Task: estimate the LAK + Boltzmann transport with a constant mean free path result for Ta5Sb4 in I4/m (r2SCAN structure) (remark: the same calculation in r2SCAN missed its lab check).
Answer: Hall carrier density at 295 K from the absolute value of the average Hall coefficient 1.47 ×10²² cm⁻³ and Hall mobility per nanometre of carrier mean free path (T = 295 K) 1.64 cm²/(V s)

Q: What does r²SCAN molecular dynamics give for the recoil ejection of Cl from the surface of initially bare Si(100), with buckled dimers (p(2×2)), then modified (added Cl: 3.4 per nm²) (kick along the outward normal to the Cl atom, which has 1 Cl-Si bond to the surface and is outermost, 1.18 nm² cell at 0 K, one trajectory after a recoil of 5.085 eV)?
A: The backward pull on the Cl atom 10.14 fs into the trajectory is 2.67 eV/Å, the backward pull on the Cl atom 22.5 fs into the trajectory is 2.35 eV/Å, the backward pull on the Cl atom 37.86 fs into the trajectory is 1.80 eV/Å, the backward pull on the Cl atom 57.89 fs into the trajectory is 0.95 eV/Å and the backward pull on the Cl atom 81.65 fs into the trajectory is 0.44 eV/Å.

Q: What does PBE0-D3(BJ) on r²SCAN+rVV10 geometries give for the reaction Si-Si + H2O → Si-OH + H-Si of one molecule with one Si-Si bond in amorphous SiOₓ with x = 1.75 (modelled as Si40O70) (mean over 3 typical bonds) (remark: the same calculation in r2SCAN+rVV10 missed its lab check on reaction energies; the glass is a bond-switching model; many such bonds gave no path)?
A: The E(product) − E(empty glass) − E(free molecule) is -0.17 eV.

Q: What does rev-vdW-DF2 give for the reaction Cu(dmap)2* → Cu(dmap)* + dmap* on Al-terminated θ-CuAl2(001) precovered with 5.5 CH3 per nm² (1.83 nm² cell, dmap: 1-dimethylamino-2-propoxide) (remark: this method missed its lab check on clean surfaces' barriers; the surface itself rearranges; the layer rearranges into a higher form than its reference, and a lower one may exist)?
A: The transition-state energy relative to the adsorbed reactant is 0.18 eV and the E_TS − E(gas-phase reactant) is -3.45 eV.

Q: What does scalar-relativistic r²SCAN give for an isolated pair of neutral N and Cs atoms (lowest electronic state found, positive if the Cs end is positive)?
A: The dipole moment at a separation of 1.1 Å is 2.03 D, the dipole moment at a separation of 1.2 Å is 2.89 D, the dipole moment at a separation of 1.3 Å is 3.56 D, the dipole moment at a separation of 1.4 Å is 4.05 D, the dipole moment at a separation of 1.5 Å is 4.47 D and the dipole moment at a separation of 1.6 Å is 4.85 D.

Task: estimate the r²SCAN+rVV10 result for the etch step (*N)2(*NH)SnF + H2O(g) → (*N)2SnF(OH)···*NH2 (H2O adding across the Sn-N back bond (to *NH); Sn in place of the reacting Si atom) on (0001) face of beta-Si3N4 carrying 6.0 NH2 and 6.0 NH groups per square nanometer (1.50 nm² cell).
Answer: position of the slab's highest filled level prior to reaction, with the vacuum level set to zero -4.54 eV, E_LUMO (slab, before reaction, vs. vacuum) -0.92 eV and difference in outward supercell dipole between the transition state and the starting surface (TS minus surface) -0.03 e Å

Q: What does PBE0-D3(BJ)//ωB97X-D3(BJ) give for the gas-phase dissociative ionization e⁻ + Si(OH)(OtBu) → Si(OtBu)⁺ + OH + 2 e⁻ (remark: not checked against measurements)?
A: The thermochemical threshold E_th(0 K) is 11.09 eV.

Task: estimate the LAK on r²SCAN geometries result for an O atom (bonded to 2 In and 2 Zn; 3.54 Å from the defect) at an O vacancy (charge 0; the missing O was bonded to 2 In and 1 Zn; nearest metals Zn at 1.6 Å, In at 1.9 Å, In at 2.3 Å, Zn at 2.7 Å and Zn at 3.1 Å) in amorphous In-Zn-O with In:Zn = 1:3 (remark: such values missed their lab check; a learned potential made the glass; it may ionize in a larger cell).
Answer: ¹⁷O QCC (C_Q) 3.10 MHz